First-principles data

tetragonal Rh<sub>2</sub>TaZn (space group I4/mmm) / WC / average volume per atom 14.4 Å³ per atom
tetragonal germanium(IV) selenide (space group I4<sub>1</sub>/amd) / MACE-MPA-0 (machine-learned potential) / average volume per atom 22.2 Å³ per atom
trigonal Al<sub>2</sub>AsP (space group P3m1) / optB86b-vdW / average volume per atom 21.9 Å³ per atom
orthorhombic LaMn<sub>2</sub>P<sub>4</sub>Rh<sub>2</sub>Y (space group C222) / r²SCAN / average volume per atom 15.8 Å³ per atom
orthorhombic FePt<sub>2</sub>Ti (space group Fmmm) / HSE06 / average volume per atom 14.6 Å³ per atom
monoclinic Ba<sub>2</sub>Ca<sub>2</sub>GeSe<sub>8</sub>Si (space group Pm) / PBEsol / average volume per atom 27.4 Å³ per atom
trigonal Ga<sub>2</sub>GeNi<sub>3</sub> (space group P-3m1) / r²SCAN / average volume per atom 12.1 Å³ per atom
cubic B<sub>3</sub>InN<sub>4</sub> (space group P-43m), pressurized to 12 GPa / LAK / average volume per atom 7.9 Å³ per atom
tetragonal BaLi<sub>2</sub>P<sub>2</sub> (space group I4/mmm) / HSE06 / average volume per atom 19.7 Å³ per atom
tetragonal Al<sub>2</sub>GeMgN<sub>4</sub> (space group I-42m) / PBEsol / average volume per atom 11.1 Å³ per atom
chalcopyrite CuGaTe2 (space group I-42d), +2% uniaxial strain along [100] / HISS+SOC / average volume per atom 27.5 Å³ per atom
tetragonal HfMgPd<sub>2</sub> (space group P4/mmm) / rVV10 / average volume per atom 17.9 Å³ per atom
orthorhombic C<sub>3</sub>GeMo<sub>3</sub>Sn (space group Amm2) / PET-OMat-S (machine-learned potential) / average volume per atom 15.9 Å³ per atom
rhombohedral Cd<sub>2</sub>Fe<sub>3</sub>Si (space group R-3m) / HSE12s / average volume per atom 15.9 Å³ per atom
PbSnSSe (space group Cm) / PBEsol / average volume per atom 25.6 Å³ per atom
tetragonal Rh<sub>5</sub>Zn (space group P4/mmm) / PBEsol / average volume per atom 13.4 Å³ per atom